Calculated properties

compound  symmetry  case  functional  result
Ba2ZrTiO6  Fm-3m  -  DFT-LDA  V/N 13.2 Å3/atom
NiCuMo$_{2}$  Pmm2, no. 25  cell parameters taken from Mo$_{2}$IrNi  r2SCAN meta-GGA  theoretical band gap 0.00 eV